DFT results

DFT (r2SCAN) run on amorphous InGaZnO4 of low density (4.75 g/cm³), In atom (neighbours O at 2.06, 2.08 and 2.14 Å; H at 1.71 Å; nearest metal Zn at 3.16 Å; 1.71 Å from the defect) at interstitial H (charge -1; as H on metal; nearest metals In at 1.7 Å, Zn at 2.8 Å, Ga at 3.6 Å and Ga at 3.8 Å) (remark: not checked against measurements; a learned potential made the glass; usually not the lowest form at this charge; without the cell's charged background, about 0.2 eV higher per unit of positive charge; with the core hole its sign may differ) finished: initial-state In 1s binding-energy shift (relative to its element's mean in the defect-free film) = -0.27 eV, initial-state In 1s binding-energy shift (relative to the same atom without the defect) = -0.13 eV